Simulation summary

## bare Mo(110) surface, ordered monolayer of the alcohol C18H38O (R-OH → RO* + ½ H2, R = octadecyl), coverage 4.09 molecules nm⁻², 2 per surface cell
r2SCAN+rVV10 on rev-vdW-DF2 geometries results
remark: this kind of calculation missed its lab check; such changes were mostly too negative
ΔWF upon coating: -2.06 eV